First-principles data

According to HSE06, an Ag substitutional on Si (Ag(Si)) in alpha-quartz silica (charge -2, spin 1/2, about C2 symmetry, nucleus: O with 1 Si at 1.55 Å and 1 Ag at 2.19 Å, 2.19 Å from the atom with the most spin, mean of 2 alike) has an integrated p spin density inside the atomic PAW sphere of 0.067 electrons.

At the HSE06 level, an As substitutional on Hf (As(Hf)) in monoclinic hafnium oxide (space group P2_1/c) (charge 0, spin 1/2, about C1 symmetry, nucleus: O with 3 Hf at 2.13 to 2.23 Å and 1 As at 2.28 Å, 2.28 Å from the atom with the most spin) (remark: this charge is never the stable one) shows an integrated p spin density inside the atomic PAW sphere of 0.105 electrons.

According to HSE06, a defect pair of a C substitutional on Si and a C substitutional on Si (C(Si)–C(Si)) in β-silicon nitride (charge +1, spin 1/2, about Cs symmetry, nucleus: N with 3 Si at 1.73 to 1.74 Å, 2.79 Å from the atom with the most spin, mean of 2 alike) has an integrated p spin density inside the atomic PAW sphere of 0.033 electrons.

At the HSE06 level, C at an interstitial site (C(i)) in sapphire (alumina) (charge +3, spin 1/2, about C1 symmetry, nucleus: O with 4 Al at 1.86 to 1.98 Å, 2.44 Å from the atom with the most spin) (remark: a lower, rearranged state exists) shows an integrated p spin density inside the atomic PAW sphere of 0.029 electrons.